crystal  symmetry  functional  remark  hole effective mass (harmonic mean over directions) [m₀]
trigonal Rb$_2$AgRhCl$_6$  P-3m1, no. 164  r²SCAN+D3(BJ)-ATM  -  2.460
monoclinic Rb$_2$CaZn$_2$Se$_3$S  Cm, no. 8  GGA-PBEsol  doubtful  0.733